Simulation summary

When rhombohedral ZnAg₃Na₂ (R-3m) is calculated with r2SCAN meta-GGA, the ε′(633 nm) is -19 and the imaginary dielectric function ε2(633 nm) is 8.1.
When rhombohedral Sn₂Ag₂Sc₂La (R-3m) is calculated with r2SCAN meta-GGA, the ε′(633 nm) is 8.6 and the imaginary dielectric function ε2(633 nm) is 21.
When tetragonal RhVTi₂ (P4/mmm) is calculated with r2SCAN meta-GGA, the ε′(633 nm) is -1.4 and the imaginary dielectric function ε2(633 nm) is 23.
We ran r2SCAN+rVV10 on tetragonal SnLaSe (I4/mmm) and found that its ε′(633 nm) is 4.5 and its imaginary dielectric function ε2(633 nm) is 4.2.
We ran r2SCAN meta-GGA on rock-salt ThGe and found that its ε′(633 nm) is 4.6 and its imaginary dielectric function ε2(633 nm) is 13.
We ran r2SCAN meta-GGA on hexagonal IrRu₃Y₂ (P6₃/mmc) and found that its ε′(633 nm) is -5.4 and its imaginary dielectric function ε2(633 nm) is 35.
When SrMgSn (P4/nmm) is calculated with r2SCAN meta-GGA, the ε′(633 nm) is 25 and the imaginary dielectric function ε2(633 nm) is 20.
We ran r2SCAN meta-GGA on hexagonal Pd₉Sc₅Si₇ (P-6) and found that its ε′(633 nm) is 0.46 and its imaginary dielectric function ε2(633 nm) is 22.